First-principles data

Calculations on Ge₂N₂O in Cmc2₁ with PET-OMAD-S (machine-learned potential) yield a G_Hill of 58.66 GPa, a Young's modulus (Voigt–Reuss–Hill average) of 140.1 GPa, a Hill-averaged Poisson ratio of 0.194, a polycrystalline longitudinal sound velocity of 5.828 km s⁻¹, a transverse elastic wave velocity in the polycrystal of 3.591 km s⁻¹ and a θD from elastic constants of 491.6 K.
Calculations on In₂LaSbTe₆ in Pm with r2SCAN+rVV10 yield a formation energy per atom of -0.64 eV atom⁻¹.
With r2SCAN, we obtain for AlGeP in P3m1 an average volume per atom of 21.4 Å^3/atom.
Calculations on KRhTe₂ in R3̄m with r2SCAN yield a formation energy per atom of -0.74 eV atom⁻¹.
Calculations on PtRu₃ in Pm3̄m with PBEsol yield a bulk modulus B0 of 335 GPa.
With r2SCAN, we obtain for ScTiZr6Cu4 in I4mm (+1.2% biaxial strain in the (001) plane) a softest optical mode frequency at q = 0 (negative if unstable) of 68.01 cm-1.
With WC, we obtain for Mg₄SSe₂Te in Pmm2 (remark: doubtful) a hole effective mass mh* harmonically averaged over directions of 0.685 m_e.
With HSE06, we obtain for LaPd₂Si in R3̄m (remark: without LO-TO splitting) a highest phonon wavenumber at q = 0 (without LO–TO splitting) of 292 cm-1.
Calculations on LuO₈ScV₂ in I4̄ with r2SCAN+D3(BJ)-ATM yield an orientationally averaged electronic relative permittivity εr,∞ of 5.213, a mean long-wavelength refractive index of 2.283 and a refractive index difference ne − no of -0.139.
With PET-MAD-S 1.6 (machine-learned potential), we obtain for SrAlGaPo4 in I222 a bulk modulus B0 of 25 GPa.
Calculations on CSc₃Si in Pm3̄m with SevenNet-l3i5 (machine-learned potential) yield a formation energy per atom of -0.73 eV atom⁻¹.
Calculations on AgAu₂In₂Pd in C2 with HSE06 (remark: doubtful: the cells may differ in a second way, such as a distortion that only some of them made, so their differences needn't come from the stated change; without LO-TO splitting) yield a highest phonon wavenumber at q = 0 (without LO–TO splitting) of 154 cm-1.
With LAK, we obtain for BiNa₂O₆Ta in Fm3̄m (remark: doubtful: it includes the strain energy of another functional's geometry) a formation energy per atom of -2.05 eV atom⁻¹.
Calculations on rhombohedral aluminium carbide (-1% biaxial strain in the (10-10) plane) with HSE06 yield a calculated minimum direct band gap of 2.864 eV.
With SevenNet-0 (machine-learned potential), we obtain for Cu3Au-type HfPt₃ (-2.25% biaxial strain in the (001) plane, other dimensions held) (remark: without LO-TO splitting) a highest phonon wavenumber at q = 0 (without LO–TO splitting) of 143 cm-1.
Calculations on Bi₃Cd₃Ga₃S₂Se in Cm with PET-OMat-S (machine-learned potential) yield a formation energy per atom of -0.28 eV atom⁻¹.
With r2SCAN, we obtain for SnSe₂ (tin(IV) selenide) in I4̄2d (remark: without LO-TO splitting) a highest phonon wavenumber at q = 0 (without LO–TO splitting) of 243 cm-1.
Calculations on SiSe₂ (silicon(IV) selenide) in Ibam (at 8 GPa) with r2SCAN+rVV10 yield a calculated band-gap energy of 1.35 eV. As measured, SiSe2 (phase not stated) at ambient pressure has a band gap of 2.4 eV.
With r2SCAN, we obtain for Ca2Pd2Si in Immm an average volume per atom of 20.7 Å^3/atom.
With MS-B86bl, we obtain for AsBaO₆ScSr in F4̄3m (remark: doubtful) a hole effective mass mh* harmonically averaged over directions of 1.245 m_e.
With PBEsol, we obtain for AlCaCu in I4/mmm (remark: without LO-TO splitting) a highest phonon wavenumber at q = 0 (without LO–TO splitting) of 344 cm-1.
Calculations on F₈MgSb₂ in C2/m with rVV10 yield a conduction-band effective mass of 1.17 m_e.
With r2SCAN, we obtain for As₄CdSi₂Zn in I4̄ (remark: without LO-TO splitting) a highest phonon wavenumber at q = 0 (without LO–TO splitting) of 394 cm-1.
Calculations on WTe3Se8 in R-3m (at 2 GPa) with r2SCAN+rVV10 yield a D(E) averaged from about 0.4 eV below to about 0.4 eV above EF of 0.359 states/eV per atom.